wurtzite AlN with La on 8.33% of the cation sites (stress-free, one quasi-random Al44La4N48 cell) was studied in HSE06, where its ε$_{11}$^S (static, ⊥ c) equals 9.28 and its ε$_{∥}$(0) for E ∥ c at fixed strain equals 11.18.
Ca-Nb co-doped wurtzite GaN with 4.17% Ca and 2.08% Nb on the cation sites (stress-free, Ga$_{45}$Ca$_{2}$NbN$_{48}$ SQS supercell, one configuration) was studied in r²SCAN+rVV10 (remark: not checked against measurements), where its ε$_{11}$^S (static, ⊥ c) equals 10.03 and its ε$_{∥}$(0) for E ∥ c at fixed strain equals 11.23.
Within PBEsol, wurtzite Ga0.75Sc0.25N with In on 16.7% of the cation sites (stress-free, one quasi-random Ga28Sc12In8N48 cell) (remark: not checked against measurements) is found to have an ε$_{11}$^S (static, ⊥ c) of 11.38 and an ε$_{∥}$(0) for E ∥ c at fixed strain of 13.53.
Within LDA, w-GaN:La with La at 33.3% of cation sites (stress-free, Ga$_{32}$La$_{16}$N$_{48}$ SQS supercell, one configuration) (remark: not checked against measurements) is found to have an ε$_{11}$^S (static, ⊥ c) of 18.70 and an ε$_{∥}$(0) for E ∥ c at fixed strain of 20.68.
Within PBEsol, wurtzite AlN with Sc on 27.1% of the cation sites (stress-free, one quasi-random Al35Sc13N48 cell) is found to have an ε$_{11}$^S (static, ⊥ c) of 9.68 and an ε$_{∥}$(0) for E ∥ c at fixed strain of 12.91.
Mg-Hf co-doped wurtzite GaN with 8.33% Mg and 8.33% Hf on the cation sites ((0001) epitaxial film, -2% biaxial strain, alloy modeled by one Ga$_{40}$Mg$_{4}$Hf$_{4}$N$_{48}$ SQS) was studied in r²SCAN+rVV10 (remark: not checked against measurements), where its ε$_{11}$^S (static, ⊥ c) equals 9.44 and its ε$_{∥}$(0) for E ∥ c at fixed strain equals 11.25.
wurtzite Al$_{0.67}$Sc$_{0.33}$N with Mg on 6.25% of the cation sites and compensating vacancies on 2.08% of the N sites (stress-free, Al$_{29}$Sc$_{16}$Mg$_{3}$N$_{47}$ SQS supercell, one configuration) was studied in PBEsol, where its ε$_{11}$^S (static, ⊥ c) equals 10.21 and its ε$_{∥}$(0) for E ∥ c at fixed strain equals 14.56.
Within r2SCAN, w-AlN:Sc with Sc at 16.7% of cation sites ((0001) epitaxial film, -2% biaxial strain, alloy modeled by one Al$_{40}$Sc$_{8}$N$_{48}$ SQS) (remark: not checked against measurements) is found to have an ε$_{11}$^S (static, ⊥ c) of 8.41 and an ε$_{∥}$(0) for E ∥ c at fixed strain of 10.21.
Mg-Ti co-doped wurtzite GaN with 8.33% Mg and 8.33% Ti on the cation sites ((0001) epitaxial film, 0% biaxial strain, alloy modeled by one Ga$_{40}$Mg$_{4}$Ti$_{4}$N$_{48}$ SQS) was studied in r²SCAN+rVV10 (remark: not checked against measurements), where its ε$_{11}$^S (static, ⊥ c) equals 10.21 and its ε$_{∥}$(0) for E ∥ c at fixed strain equals 11.87.
wurtzite ZnO with Li on 25% of the cation sites and Ga on 25% of the cation sites (stress-free, one quasi-random Zn24Li12Ga12O48 cell) was studied in HSE06 (remark: not checked against measurements), where its ε$_{11}$^S (static, ⊥ c) equals 8.59 and its ε$_{∥}$(0) for E ∥ c at fixed strain equals 9.09.
w-Al$_{0.75}$Sc$_{0.25}$N:Y with Y at 4.17% of cation sites (stress-free, Al$_{34}$Sc$_{12}$Y$_{2}$N$_{48}$ SQS supercell, one configuration) was studied in PBEsol, where its ε$_{11}$^S (static, ⊥ c) equals 9.95 and its ε$_{∥}$(0) for E ∥ c at fixed strain equals 13.35.
wurtzite AlN doped with Hf (18.8% of cation sites), charge-compensated by cation vacancies (6.25% of cation sites) (stress-free, Al$_{36}$Hf$_{9}$N$_{48}$ SQS supercell, one configuration) was studied in r2SCAN, where its ε$_{11}$^S (static, ⊥ c) equals 8.97 and its ε$_{∥}$(0) for E ∥ c at fixed strain equals 15.74.